Simulation summary

We ran MACE-MPA-0 (machine-learned potential) on tetragonal SnHfO₄ in P-4m2, tetragonal and found that its volume is 11.5 Å³ per atom.

We ran SevenNet-0 (machine-learned potential) on Li2SnF6 in P-31m and found that its volume is 11.4 Å³ per atom.

We ran MACE-MPA-0 (machine-learned potential) on Sc3YIn2Ga3P9 in P31m (remark: without LO-TO splitting) and found that its highest zone-center phonon frequency is 295 cm⁻¹.

We ran DFT (PBE) on trigonal In₂PAs in P3m1, trigonal (-0.5% uniaxial strain along [0001]) and found that its calculated band gap is 0.18 eV.

When cubic ZrSrO₃ in Pm-3m, cubic (on the lattice of BaZrO3) is calculated with GW (G0W0@PBE), the calculated smallest direct gap is 5.081 eV.

When Fe7Co5Ni2 in Cmmm is calculated with MEAM (force field) (remark: without LO-TO splitting), the highest zone-center phonon frequency is 305 cm⁻¹.

When PtNiAl2 in P4/mmm (+1.12% shear strain between [010] and [001]) is calculated with DFT (PBEsol) (remark: without LO-TO splitting), the highest zone-center phonon frequency is 385 cm⁻¹.

We ran PET-OMat-S (machine-learned potential) on MgCdZn3Se5 in R3m and found that its shear modulus (Hill average) is 21.16 GPa, its Young's modulus (Hill average) is 55.61 GPa, its elastic constant C11 is 78.34 GPa, its elastic constant C12 is 37.25 GPa, its elastic constant C13 is 31.03 GPa and its elastic constant C33 is 93.67 GPa.

When rhombohedral TiCs₄GeCl₁₂ in R-3m, rhombohedral (at 8 GPa) is calculated with r2SCAN+D3(BJ), the mean electron effective mass is 1.18 electron masses.

We ran PBE+D3(BJ) on LiLaBr4 in R-3m and found that its density is 4.702 g/cm³, its mean distance to the nearest neighbour is 2.961 Å, its lattice constant a is 4.987 Å, its lattice constant c is 22.90 Å and its mean distance from the La site to its 6 nearest neighbours is 3.039 Å.

When trigonal SnSi₇ in P3m1, trigonal is calculated with DFT (PBEsol) (remark: without LO-TO splitting), the highest zone-center phonon frequency is 483 cm⁻¹.

We ran DFT (r2SCAN) on trigonal Al₆CoRu₃ in P3m1, trigonal and found that its density of states within about 0.2 eV of the Fermi level is 0.483 states/eV per atom.

When hexagonal SiGe in P-6m2, hexagonal (+2% uniaxial strain along [11-20]) is calculated with GFN1-xTB (tight binding), the volume is 23.4 Å³ per atom.

We ran MACE-MPA-0 (machine-learned potential) on CuAu-ordered GaInSb₂ and found that its volume is 32.9 Å³ per atom.

We ran PBE+U on hexagonal VK₃Ge₂O₇ in P6₃/mmc, hexagonal and found that its volume is 15.8 Å³ per atom.

When tetragonal HfAl₂SrO₆ in P4/mmm, tetragonal is calculated with DFT (r2SCAN), the calculated band gap is 2.56 eV.

When PtPdF8 in C2 (-0.5% uniaxial strain along [100]) is calculated with DFT (PBE), the longest distance from Pt to its first shell of neighbours is 2.041 Å and the mean transverse strain is 0.216 %.

We ran DFT (PBEsol) on TiPtSi in Pnma (on the lattice of ZrPtSi) and found that its bulk modulus is 127 GPa.

When orthorhombic Sn₄SrBa₃O₁₂ in Pmm2, orthorhombic (+1.2% uniaxial strain along [100]) is calculated with rigid-ion Morse (force field) (remark: doubtful), the energy relative to the unstrained cell is 1.426 meV/atom and the uniaxial stress, positive in tension is 2.728 GPa.

We ran DFT (LDA) on ZrTi4N5 in R-3m (+1.6% biaxial strain in the (0001) plane) and found that its volume is 9.8 Å³ per atom.

When GaCu2InO4 in P2/m is calculated with MACE-MPA-0 (machine-learned potential), the bulk modulus is 129 GPa.

We ran revPBE+D3 on monoclinic HgCd₄Mg₃Se₈ in Pm, monoclinic (-2% biaxial strain in the (010) plane) and found that its mean electron effective mass is 0.12 electron masses.

When tetragonal Mn₂SrSi₂ in P4mm, tetragonal is calculated with DFT (PBE), the formation energy is -0.06 eV per atom.

We ran r2SCAN+rVV10 on an atomically thin sheet of MoWS₄ and found that its lowest optical phonon at the zone centre (negative if imaginary) is 147.1 cm⁻¹.